Computed values

Q: What does DFT (r2SCAN) give for Sr3ZnIn2 [Cmmm]?
A: The volume is 32.2 Å³/atom.

Q: What does r²SCAN+U give for rhombohedral NiTl2Li2F6 [R-3m]?
A: The electron mass (in the ab plane) is 0.75 m_e and the electron mass (along c) is 0.60 m_e.